First-principles data

Crystal  Space group  System  Theory  Ionisation energy [eV]
InAlAsSb(100) slab  Pmn21  6.5 Å thin film  DFT (LDA)  5.37